Calculated properties

Tc2P3 (space group C2/m) | DFT-r2SCAN | V/N: 14 Å³ per atom